Computed values

cubic SrZrO$_{3}$(100) with a Ba$_{2}$SnO$_{4}$(001) overlayer; r²SCAN+rVV10 with HSE06 band edges; E$_{v}$(Ba$_{2}$SnO$_{4}$) - E$_{v}$(SrZrO$_{3}$) -0.256 eV; E$_{c}$(Ba$_{2}$SnO$_{4}$) - E$_{c}$(SrZrO$_{3}$) -0.683 eV
Sn(110) on Hf$_{3}$Si$_{2}$(110); r²SCAN+rVV10; work of separation (WoS) 2.86 J/m²; minimum atom–atom distance between film and substrate 2.85 Å; contact potential 0.405 eV
CuInS$_{2}$(101) with a SiB$_{3}$(010) overlayer; r²SCAN+rVV10 with HSE06 band edges; E$_{v}$(SiB$_{3}$) - E$_{v}$(CuInS$_{2}$) -0.359 eV; E$_{c}$(SiB$_{3}$) - E$_{c}$(CuInS$_{2}$) 0.642 eV
hexagonal MoTe$_{2}$(0001) with a KLuS$_{2}$(10-14) overlayer; r²SCAN+rVV10 with HSE06 band edges; E$_{v}$(KLuS$_{2}$) - E$_{v}$(MoTe$_{2}$) -0.303 eV; E$_{c}$(KLuS$_{2}$) - E$_{c}$(MoTe$_{2}$) 1.77 eV
VB(111) on CaF$_{2}$(111); r²SCAN+rVV10; minimum atom–atom distance between film and substrate 2.01 Å; interface dipole Δ 1.44 eV
In(101) on SrMoO4(112) (scheelite structure); r²SCAN+rVV10 (remark: this method failed a lab check: a work of adhesion's change between two substrates); interfacial cleavage energy 0.470 J/m²; metal–substrate work of adhesion W$_{a}$ (not exceeding 2σ_metal) 0.467 J/m²; equilibrium wetting angle θ$_{eq}$ 95.5 °
Ba$_{3}$In$_{2}$O$_{6}$(001) with a Cu$_{2}$CdGeTe$_{4}$(001) overlayer; r²SCAN+rVV10 with HSE06 band edges; E$_{v}$(Cu$_{2}$CdGeTe$_{4}$) - E$_{v}$(Ba$_{3}$In$_{2}$O$_{6}$) 1.77 eV; E$_{c}$(Cu$_{2}$CdGeTe$_{4}$) - E$_{c}$(Ba$_{3}$In$_{2}$O$_{6}$) 0.183 eV
P63/mmc Ti(0001) on P6/mmm TiB2(0001), fit 3; r²SCAN+rVV10; work of separation (WoS) 8.98 J/m²; minimum atom–atom distance between film and substrate 2.35 Å; contact potential -1.72 eV
Al(111) on CaMnO$_{3}$(100); r²SCAN+rVV10 (remark: this method failed a lab check: work of separation); work of separation (WoS) 3.24 J/m²
film of Pt(111) on AgCd$_{2}$GaS$_{4}$(100); r²SCAN+rVV10 with HSE06 band edges (remark: this method failed a lab check: a barrier's change between two metals on one substrate); n-type Schottky barrier 0.932 eV; p-type Schottky barrier 1.29 eV
Pt(100) on ScSe(100), coincidence cell 2; r²SCAN+rVV10; work of separation (WoS) 3.40 J/m²; minimum atom–atom distance between film and substrate 2.45 Å; contact potential 2.80 eV
Pt3Si on amorphous Al2O3; DFT (r2SCAN) (remark: a learned potential made the glass; this method failed a lab check: effective work function on HfO₂); effective workfunction Φ$_{eff}$ 5.05 eV